Computed values

pristine GaN (10$\bar{1}$0) facet, Mo atom (bonded to 6 C, and to Ga of the surface) of intact adsorbed Mo(CO)6, coverage 1.01 per nm² / r²SCAN ΔSCF on r²SCAN+rVV10 geometries (remark: not checked against measurements; less sure for a transition metal in a compound) / Mo 3d5/2 BE shift from Mo bonded to 6 C in gaseous hexacarbonylmolybdenum: -0.89 eV / initial-state part of the Mo 3d5/2 shift (relative to Mo bonded to 6 C in gaseous hexacarbonylmolybdenum): 0.58 eV / final-state (screening) part of the Mo 3d5/2 shift (relative to Mo bonded to 6 C in gaseous hexacarbonylmolybdenum): -1.47 eV
clean (100) surface of copper, Mo atom (bonded to 6 C) of intact adsorbed Mo(CO)6, coverage 0.99 per nm² / PBEsol ΔSCF on r²SCAN+rVV10 geometries (remark: not checked against measurements; at best metastable, as a reacted form is lower; less sure for a transition metal in a compound) / vacuum-referenced Mo 3d5/2 binding-energy shift from Mo bonded to 6 C in gas-phase molybdenum hexacarbonyl (using the adsorbate-free surface's work function): -1.72 eV
uncovered (100) face of Si$_{0.5}$Ge$_{0.5}$, reconstructed into asymmetric dimers with primitive (2×2) periodicity, Mo atom (in C5MoO5; bonded to 5 C, and to Si and Ge of the surface) of reacted Mo(CO)6 (split into C5MoO5 (on Ge and Si) and CO (on Si)), coverage 0.82 per nm² / HSE06 ΔSCF on r²SCAN+rVV10 geometries (remark: not checked against measurements; one random arrangement of the alloy; other products may be lower; less sure for a transition metal in a compound) / Mo 3d5/2 BE shift from Mo bonded to 6 C in gaseous hexacarbonylmolybdenum: -1.53 eV
anatase TiO$_{2}$(101) fluorinated to 5.2 terminal and 5.2 bridging F per nm², Mo atom (in Cl2MoO2; bonded to 2 O and 2 Cl, and to 2 F of the surface) of reacted MoO2Cl2 (turned into Cl2FMoO2 (with F from the slab, on F and Ti)), coverage 0.86 per nm² / HSE06 ΔSCF on r²SCAN+rVV10 geometries (remark: not checked against measurements; other products may be lower; less sure, as electrons probably drifted into a level that the hole pulls down; less sure for a transition metal in a compound) / Mo 3d5/2 core-level shift relative to Mo bonded to 2 O and 2 Cl in gas-phase MoO$_{2}$Cl$_{2}$: 0.59 eV
fluorinated m-HfO$_{2}$($\bar{1}$11) slab with 18.3 F atoms per nm² of surface, Mo atom (bonded to 6 F) of intact adsorbed MoF6, coverage 0.76 per nm² / HSE06 ΔSCF on r²SCAN+rVV10 geometries (remark: not checked against measurements; the surface is metastable, as it has a lower form; a bond of the surface opens; less sure, as electrons probably drifted into a level that the hole pulls down; less sure for a transition metal in a compound) / Mo 3d5/2 core-level shift with respect to Mo bound to 6 F atoms in gaseous MoF$_{6}$: -0.83 eV